Formula  System  Theory  Remark  Areal density of O(film)–Ti(electrode) contacts [per nm²]  d_min(O_film–Ti_electrode) [Å]  Mean interfacial bond length between film O and electrode Ti [Å]  Areal density of Ti(film)–N(electrode) contacts [per nm²]  d_min(Ti_film–N_electrode) [Å]  Mean interfacial bond length between film Ti and electrode N [Å]
shorted capacitor of tetragonal (P4mm) BaTiO3 (001) on SrO-ended SrRuO3(001) and under TiN(001)  17 cation planes thick, ending in TiO2, cubic perovskite SrRuO3 and rock-salt TiN strained to fit the film, abrupt single-domain model, polarized away from the top interface, reached by spontaneous reversal from the opposite polarity, at the interface that the polarization points away from  r²SCAN+rVV10  not checked against measurements; the top electrode is strained by up to 6.1%  12.7  2.01  2.03  6.4  2.16  2.16